r2SCAN+rVV10 run on bare Mo(110) slab, tricarbonyl(trimethylenemethane)ruthenium adsorbed on a full inhibitor layer of ethanol (bound by EtOH → C2H5O* + ½ H2; 5.9 per nm²), 1.54 nm² periodic slab model (remark: it binds more strongly between the inhibitors) finished: shortest carbon–hydrogen distance, from the molecule to an inhibitor = 2.76 Å, height of the precursor's Ru relative to the undisturbed layer's topmost non-H atom = 3.3 Å, q_Bader of the adsorbed molecule = -0.02 e
HSE06 on r2SCAN geometries run on amorphous In2O3, In atom (bonded to 6 O; 3.66 Å from the defect) at an O vacancy (charge 0; the missing O was bonded to 3 In; nearest metals In at 1.9 Å, In at 2.4 Å, In at 3.1 Å, In at 3.7 Å and In at 3.8 Å) (remark: such values missed their lab check, which had only other elements; a learned potential made the glass; the structure isn't a minimum in HSE06; it may ionize in a larger cell; includes a lasting rearrangement of the glass) finished: ¹¹⁵In quadrupolar coupling constant C_Q = -162 MHz
rev-vdW-DF2 run on reaction RuCp2* → Ru(Cp)* + (Cp)* on Ru(0001) precovered with 10.1 H per nm², periodic surface cell of 1.59 square nanometres (remark: this method missed its lab check on clean surfaces' barriers; the search may have missed a lower arrangement of the layer; DFT didn't follow the whole path; the clean surface's value is doubtful) finished: transition-state destabilization relative to the clean surface, both energies referenced to the gas (positive = less stable) = 0.41 eV
scalar-relativistic LDA run on isolated system of one neutral bromine atom and one neutral xenon atom, vs. Ecm, classical scattering on the repulsive part of V(r), lowest state found (remark: not checked against measurements) finished: transport cross section at 100 eV = 5.52 Å², transport cross section at 300 eV = 3.36 Å², transport cross section at 1000 eV = 1.82 Å², transport cross section at 3000 eV = 0.949 Å²
RPBE ΔSCF on r2SCAN+rVV10 geometries run on W(110) (clean surface), O atom (in Cl3MoO; bonded to Mo, and to W of the surface) of the adsorbed product of the step MoOCl4 → MoOCl3* + Cl*, surface coverage 0.88 nm⁻² (remark: its lab check passed, but had no case like this; not fully relaxed in its magnetic state; the product may have lower forms) finished: O 1s BE (vs. EF, one-point calibration to experiment) = 529.99 eV
rev-vdW-DF2 run on decomposition SiF3N(CH3)2* → SiF2N(CH3)2* + F* over Ni-terminated δ-Ni2Si(100), indexed with b < a < c finished: Si-F bond length in the transition state (breaking bond) = 1.88 Å, transition-state imaginary-mode wavenumber with immobile slab atoms, sign dropped = 102 1/cm, total net Bader charge of the adsorbed species in the TS geometry = -0.56 e, ZPE correction to Ea,fwd = -0.04 eV
DFT-r2SCAN run on InGaZnO4 in the amorphous phase, In atom (bonded to 5 O; 2.90 Å from the defect) at interstitial H (charge -1; as H on metal; nearest metals Ga at 1.6 Å, Zn at 1.7 Å, In at 2.9 Å, Zn at 3.0 Å and Zn at 3.5 Å) (remark: not checked against measurements; a learned potential made the glass; usually not the lowest form at this charge; includes a lasting rearrangement of the glass; without the cell's charged background, about 0.2 eV higher per unit of positive charge; with the core hole its sign may differ) finished: initial-state chemical shift of the In 1s binding energy from its mean in the defect-free film = -0.15 eV, In 1s binding energy shift in the initial-state approximation, relative to the same atom without the defect = 0.08 eV
r2SCAN+rVV10 run on wurtzite GaN with Sb on 8.33% of the cation sites, stress-free, one quasi-random Ga44Sb4N48 cell, single domain (remark: not checked against measurements) finished: stiffness coefficient C11 = 302 GPa, stiffness coefficient C12 = 115 GPa, stiffness coefficient C13 = 102 GPa, stiffness coefficient C33 = 355 GPa, stiffness coefficient C44 = 86 GPa
r2SCAN+rVV10 run on t-HfO2 (101) slab in vacuum (P42/nmc, 6 cation layers), 2 adsorbed H2O per face per 45 Å² surface unit cell, indices based on a 3.6 × 3.6 × 5.2 Å unit cell (remark: not checked against measurements; sensitive to the arrangement of H) finished: interlayer spacing between cation layers 1 and 2 (numbered from the surface with the higher vacuum level) = 2.959 Å, interlayer spacing between cation layers 2 and 3 (numbered from the surface with the higher vacuum level) = 2.945 Å, interlayer spacing between cation layers 3 and 4 (numbered from the surface with the higher vacuum level) = 2.940 Å, interlayer spacing between cation layers 4 and 5 (numbered from the surface with the higher vacuum level) = 2.942 Å, interlayer spacing between cation layers 5 and 6 (numbered from the surface with the higher vacuum level) = 2.956 Å
r2SCAN+rVV10//rev-vdW-DF2 run on Rh3Si4 (space group Pnma) finished: E_f = -0.7 eV/atom
r2SCAN+rVV10//rev-vdW-DF2 run on dissociation of adsorbed SiH2F into adsorbed SiHF and an adsorbed H atom on Si-terminated PtSi(011) (axes b < a < c) (remark: the same calculation in rev-vdW-DF2 missed its lab check) finished: energy barrier for the surface reaction from the adsorbed initial state = 0.50 eV
ωB97X-D3(BJ) run on gaseous Sn(NEtMe)2⁻, doublet, anion of: bis(ethylmethylamido)tin finished: zero-point vibrational energy = 5.939 eV
r2SCAN-D4//ωB97X-D3(BJ) run on gas-phase dissociative ionization e⁻ + GeEt → Ge + C2H5⁺ + 2 e⁻ (remark: not checked against measurements; an atom's spin-orbit lowering may be too small) finished: minimum energy thermochemically required for the reaction at 0 K = 10.59 eV
DD-PBE0 on HSE06 geometries run on alpha-quartz SiO2, Al_Si–C_Si complex, charge +1, spin 1, about C1 symmetry, nucleus: Si with 4 O at 1.60 to 1.66 Å, 1.66 Å from the atom with the most spin finished: net unpaired spin inside the atomic Voronoi polyhedron = -0.003 electrons
ωB97M-V//ωB97X-D3(BJ) run on unimolecular decomposition GeF2I2⁻ → F⁻ + GeFI2 in vacuum (remark: not checked against measurements) finished: D(0 K) = 4.00 eV
DFT-r2SCAN run on Cl substitution for Ni at the Σ11 (113)[1-10] symmetric tilt GB in fluorite NiSi2, most favorable segregation site, 1 solute per 0.72 nm² finished: minimum Cl-Si distance from the solute = 2.13 Å, minimum Cl-Ni distance from the solute = 2.89 Å, q_Bader of the Cl solute = -0.92 e, atomic volume of the Cl solute (Voronoi) = 17.9 Å^3